- TiNb₂C₃ in P3̄m1: r2SCAN+rVV10 shear modulus 214 GPa, Young's modulus 519 GPa
- copper metavanadate in P1̄: Meep, on r2SCAN+U with the gap of HSE06 wire-grid extinction ratio at 248 nm 22.4 dB, wire-grid transmittance at 248 nm 46 %